Task: estimate the TPSS result for MoNbTe$_{4}$ (space group P$\bar{6}$m2, no. 187).
Answer: computed electronic band gap 0.00 eV